| formula | space group | system | theory | remark | result |
|---|---|---|---|---|---|
| C diffusion along the coincidence interface of Ir(111) with TiN(001) | - | matched at 16:11 surface cells, rotated by 4.3°, TiN strained by 3.6% and 0.3% | DFT (PBEsol) | the same calculation in r2SCAN missed its lab check; an idealized interface | E_m(C_i) along [-101] 2.38 eV; E_m(C_i) along [1-21] 2.38 eV |
| SiH3SiH2* on Mo(110) at an acac precoverage of 2.3 nm⁻² | - | 1.75 nm² cell, acac: acetylacetonate | RPBE//rev-vdW-DF2 | the same calculation in rev-vdW-DF2 missed its lab check on clean surfaces; an adsorbed state may be short-lived; the layer has a lower arrangement that the search missed; the clean surface's cell may differ in width | change in adsorption energy relative to the clean surface (positive = weaker binding) 0.72 eV |
| alpha-quartz GeO2 | P3121 | vanadium (V, which isn't a vacancy) on Ge's site | r2SCAN with HSE06 band edges | less sure for a partly filled d or f shell; the host's gap may be too narrow; this method missed its lab check | transition level ε(+/0) measured from the VBM 3.67 eV; donor ionization energy (+/0) 1.82 eV; acceptor ionization energy (0/-) 5.14 eV; transition level ε(0/-) measured down from the CBM 0.35 eV |
| SiH3CH3* → CH3* + SiH3* on Cl-precovered, Si-terminated NbSi2(10-12) (9.1 Cl/nm²) | - | 1.53 nm² cell | rev-vdW-DF2 | this method missed its lab check on clean surfaces' barriers; the layer has a lower arrangement that the search missed; the surface itself rearranges; the layer rearranges into a lower form than its reference; the search may have missed a lower arrangement of the layer; may include a further rebuilding of the surface; the clean surface was searched harder than the layer; only an estimate, as no saddle converged; it binds differently on the clean surface | change in apparent activation energy relative to the clean surface, both measured from the gas phase 0.69 eV |
| Cl adsorbed on clean Au(111), coverage 1.1 nm⁻² | - | 0.87 nm² cell | r2SCAN+rVV10 | from a provisional projection | mean Cl–Au pair ICOHP at the fcc adsorption site (added Cl coordinated by 3 Au) -0.96 eV; mean Cl–Au bond index ICOBI at the fcc adsorption site (added Cl coordinated by 3 Au) 0.16 |
| a single C adatom on Ta(100) | - | - | r2SCAN+rVV10 | this method missed its lab check on barriers | E_a for hopping along the fast-diffusion direction 1.981 eV |
| oxidation of the Si–Ge bond in the SiGe cluster model SiH(GeH3)(OH)-GeH3 by ClO⁻ in water | - | 3 further explicit waters, etchant at 1 mol/L, one-step oxidation | ωB97M-V/SMD//B3LYP-D4 | this method missed its lab check; only the oxidant's O transfer was searched, and its Cl transfer may be much faster; ωB97M-V's barriers for Ge and SiGe are far above those from measured etch rates | gas-phase electronic component of the free-energy barrier at 25 °C -97.4 kJ/mol; continuum solvation contribution to ΔG‡ at 25 °C 65.1 kJ/mol; ZPE part of the Gibbs barrier (25 °C) 11.9 kJ/mol; thermal enthalpy contribution to the Gibbs free energy of activation at 25 °C -2.5 kJ/mol; −TΔ‡S (25 °C) 62.4 kJ/mol |
| Al(111) with no preadsorbed species | - | band of the antisymmetric C-H stretch of CH3 bonded to Si (4 modes per cell) at the reacting site after the step SiMe3* → SiMe2* + Me* (earlier: SiMe3(NMe2) dissociates at its bond to NMe2), 1.1 nm² cell | rev-vdW-DF2 | the product may have lower forms | bond length averaged over the stretching bonds 1.104 Å |
| Ge(100)-(2×1):F with one F per dimer atom | - | etch step (*Ge)GeF3 + HCl(g) → *GeH + GeClF3(g) (HCl breaking the last Ge-Ge back bond; once the site has reacted with 2 F2), 1.28 nm² cell | rev-vdW-DF2//r2SCAN+rVV10 | not checked against measurements; a better way to the gas may need less; may include the relief of strain in an etched pit; other bonds change too | E_des of the gaseous product 0.51 eV |
| abstraction reaction Ta(CH3)3Cl2 + O → Ta(CH2)(CH3)2Cl2 + OH in the gas phase | - | - | PW6B95-D3(BJ)//ωB97X-D3(BJ) | the same calculation in ωB97M-V missed its lab check on activation energies; the saddle lies below the separated products | H(TS) − H(separated reactants) at 298 K on the triplet (S = 1) surface -127.4 kJ/mol |
| reaction Si2Cl6* → 2 SiCl3* on Si-terminated TaSi2(10-12) precovered with 2.6 N(CH3)2 per nm² | - | 1.53 nm² cell | harmonic transition-state theory on r2SCAN+rVV10//rev-vdW-DF2 | the same calculation in rev-vdW-DF2 missed its lab check on clean surfaces' barriers; a lower path, on which other bonds change too, may exist; only an estimate, as no saddle converged; may be too fast, as any rise to the separated fragments isn't counted | lg(k_fwd/s⁻¹) at 200 °C -4.4; lg(k_fwd/s⁻¹) at 300 °C -1.3; lg(k_fwd/s⁻¹) at 400 °C 0.8; base-10 logarithm of the reaction probability per incident gas molecule at 300 °C, if not blocked by the layer -12.6 |
| amorphous mixed oxide of indium, gallium and zinc in the atomic proportions 10:1:1 | - | O atom (bonded to 3 In; 3.49 Å from the defect) at an O vacancy (charge +2; the missing O was bonded to 4 In; nearest metals In at 2.2 Å, In at 2.4 Å, In at 2.7 Å, In at 2.8 Å and In at 3.5 Å) | LAK on r2SCAN geometries | such values missed their lab check; a learned potential made the glass | ¹⁷O quadrupole coupling constant (C_Q) 4.97 MHz |
| amorphous In-Zn-O with In:Zn = 1:5 | - | Zn atom (with a share of the trapped electrons; neighbours O at 1.95 and 2.00 Å; nearest metal Zn at 2.37 Å; 4.43 Å from the defect) at interstitial H (charge -1; as a hydroxyl; nearest metals Zn at 2.4 Å, Zn at 2.5 Å, Zn at 2.7 Å, Zn at 2.8 Å and Zn at 2.8 Å) | LAK on r2SCAN geometries | such values missed their lab check; a learned potential made the glass; it may ionize in a larger cell; metals trap two of the electrons, and in HSE06 such forms are almost never as stable as charge +1 | nuclear quadrupole coupling constant C_Q of ⁶⁷Zn 42.5 MHz; asymmetry parameter of the nuclear quadrupole interaction 0.40 |
| HfO4Zr | Pc | defect pair of a substitutional W impurity at the Hf site and a substitutional Y impurity at the Zr site, polar orthorhombic phase, Hf and Zr in alternate (001) planes, charge +1, atom: O with 1 W at 1.90 Å, 1 Y at 2.22 Å and 1 Zr at 2.23 Å, 1.9 Å from the defect | r2SCAN ΔSCF | such values missed their lab check | O 1s BE shift referenced to the same crystallographic site in the pristine host 0.62 eV; O 1s core-level shift with respect to the site-averaged pristine bulk value 0.40 eV; initial-state contribution to the O 1s core-level shift relative to the same site in the perfect crystal 0.78 eV; final-state term of the O 1s CLS (referenced to the equivalent site in the defect-free bulk) -0.16 eV |
| amorphous Ga-Zn oxide (Ga:Zn = 2:1) | - | O atom (bonded to 2 Ga and 1 Zn; 3.12 Å from the defect) at an O vacancy holding one H (charge +1; as H on metal; the missing O was bonded to 3 Ga; nearest metals Ga at 1.8 Å, Ga at 1.9 Å, Ga at 2.8 Å, Ga at 3.5 Å and Ga at 3.7 Å) | r2SCAN meta-GGA | such values missed their lab check; a learned potential made the glass; includes a lasting rearrangement of the glass | ¹⁷O quadrupole coupling constant (C_Q) 5.94 MHz; asymmetry parameter of the nuclear quadrupole interaction 0.33 |
| amorphous In-Zn-O with In:Zn = 5:1 | - | O atom (bonded to 3 In and 1 Zn; 2.94 Å from the defect) at interstitial H (charge +1; as a hydroxyl; nearest metals In at 2.6 Å, In at 2.8 Å, In at 2.9 Å, In at 2.9 Å and In at 3.1 Å) | r2SCAN meta-GGA | such values missed their lab check; a learned potential made the glass | ¹⁷O quadrupole coupling constant (C_Q) 2.95 MHz; asymmetry parameter of the nuclear quadrupole interaction 0.78 |